Within ωB97X-D3(BJ), the transition state of the gas-phase ligand exchange SiBr4 + Al(C2H5)3 → SiBr3CH2CH3 + Al(C2H5)2Br (singlet path) is found to have a Si-Br distance (breaking bond) of 2.31 Å, a Si-Br Mayer bond order (breaking bond) of 0.92, a Al-C distance (breaking bond) of 2.05 Å, a Al-C Mayer bond order (breaking bond) of 0.68, a Si-C distance (forming bond) of 2.45 Å and a Si-C Mayer bond order (forming bond) of 0.42.

Within ωB97X-D3(BJ), gas-phase ligand exchange between SiH<sub>2</sub>I<sub>2</sub> and BBr<sub>3</sub> to form SiHBrI<sub>2</sub> and BHBr<sub>2</sub> is found to have a Si-Br distance (new bond in the first product) of 2.20 Å, a Si-Br Mayer bond order (new bond in the first product) of 1.21, a Hirshfeld charge on the Si in the first product of 0.23 e, a B-H distance (new bond in the second product) of 1.19 Å, a B-H Mayer bond order (new bond in the second product) of 0.99 and a Hirshfeld charge on the B in the second product of 0.12 e.